Computed values

Crystal  Symmetry  System  Functional  Remark  Result
t-O2Zr  -  N_O, using elemental reference phases for the atomic chemical potentials  r2SCAN with HSE06 band edges  not checked against measurements  defect formation energy E^f for a mid-gap Fermi level 4.54 eV; q minimizing the formation energy E_f(q) at E_F = E_g/2 above the VBM -1 e
beta-Ga2O3  -  Mn_Ga, 4i site, CN = 6 (O), d_avg = 2.00 Å, each μ equal to that of the pure element  HSE06 hybrid DFT  a hybrid suits this metal reservoir poorly; not checked against measurements  defect formation energy E^f for a mid-gap Fermi level -0.14 eV; q minimizing the formation energy E_f(q) at E_F = E_g/2 above the VBM 1 e; ΔE_f(q = +2) with the Fermi energy at the VBM -2.44 eV; ΔE_f(q = +1) with the Fermi energy at the VBM -2.25 eV; ΔE_f(q = 0) with the Fermi energy at the VBM -0.10 eV; ΔE_f(q = -1) with the Fermi energy at the VBM 3.29 eV
ZnInGaO4  R3m  K on Ga's site, with the pure elements as reservoirs  r2SCAN with HSE06 band edges + a polaron self-interaction correction  not converged with the cell's size; not checked against measurements  defect formation energy E^f for a mid-gap Fermi level 6.34 eV; q minimizing the formation energy E_f(q) at E_F = E_g/2 above the VBM -1 e
N2OSi2  Cmc21, No. 36  Fe_Si, using elemental reference phases for the atomic chemical potentials  HSE06 hybrid DFT  a hybrid suits this metal reservoir poorly; not checked against measurements  defect formation energy E^f for a mid-gap Fermi level 3.38 eV; q minimizing the formation energy E_f(q) at E_F = E_g/2 above the VBM -1 e; ΔE_f(q = +1) with the Fermi energy at the VBM 5.36 eV; ΔE_f(q = 0) with the Fermi energy at the VBM 5.56 eV; ΔE_f(q = -1) with the Fermi energy at the VBM 6.67 eV; ΔE_f(q = -2) with the Fermi energy at the VBM 11.32 eV